Calculated properties

Cd2Zr [I41/amd], under biaxial strain of -0.75% in the (001) plane / GGA-PBEsol / electronic DOS in a window of about ±0.4 eV centered on the Fermi energy 0.868 states/eV per atom / energy difference ΔE with respect to the unstrained lattice 0.899 meV atom⁻¹ / average in-plane stress (σxx + σyy)/2 (tensile > 0) -0.830 GPa
CuAg2PS4 [I-42m] / rVV10+U / electron band mass 0.18 m₀
CoPrC2 [Cc] / LDA+U / magnetic moment 0.51 μ_B/atom
In5GeS4 [I4/m] / r²SCAN / mean atomic volume 22.4 Å³ per atom